Computed values

| compound | space group | system | method | remark | result |
|---|---|---|---|---|---|
| hexagonal boron nitride | - | beryllium dopant on a boron site (Be<sub>B</sub>), at the measured lattice, charge 0, spin 1/2, about C2v symmetry, nucleus: N with 3 B at 1.44 to 1.47 Å, 4.45 Å from the atom with the most spin | r²SCAN on HSE06 geometries | the sign means little, as η is near 1 | ¹⁴N nuclear quadrupole coupling constant 0.60 MHz |
| gallium mononitride | - | pair made of a beryllium dopant on a gallium site and a calcium dopant on a gallium site (Be<sub>Ga</sub>–Ca<sub>Ga</sub>), charge -1, spin 1/2, about C1 symmetry, nucleus: N with 1 Be at 1.80 Å, 2 Ga at 1.96 to 1.98 Å and 1 Ca at 2.25 Å, with the most spin | r²SCAN on HSE06 geometries | - | ¹⁴N nuclear quadrupole coupling constant 3.73 MHz; site spin magnetisation (Voronoi-cell integration) 0.736 electrons |
| beta-trisilicon tetranitride | - | selenium dopant on a nitrogen site (Se<sub>N</sub>), charge +2, spin 1/2, on the N site with 3 Si at a mean 1.73 Å, about C3h symmetry, nucleus: N with 3 Si at 1.78 Å, 2.75 Å from the atom with the most spin, mean of 2 alike | r²SCAN on HSE06 geometries | - | ¹⁴N nuclear quadrupole coupling constant -0.98 MHz; site spin magnetisation (Voronoi-cell integration) 0.189 electrons |
| wurtzite AlN | P63mc | S on N's site next to Zr on Al's site, charge 0, spin 1, about C3v symmetry, nucleus: N with 3 Al at 1.83 to 1.87 Å and 1 Zr at 2.12 Å, 2.12 Å from the atom with the most spin, mean of 3 alike | r²SCAN on HSE06 geometries | - | ¹⁴N nuclear quadrupole coupling constant -0.94 MHz; site spin magnetisation (Voronoi-cell integration) 0.067 electrons |